Simulation summary

orthorhombic potassium chromium manganese oxide KCrMnO4 (Pnma) was studied in PBE+U, where its mean atomic volume equals 12.0 A^3/atom.

orthorhombic palladium nickel germanide Pd5NiGe3 (Amm2) (+2.4% [010] uniaxial strain) was studied in PBEsol, where its largest Ge–ligand distance in the first coordination shell equals 2.775 Å and its mean transverse normal strain equals -1.082 %.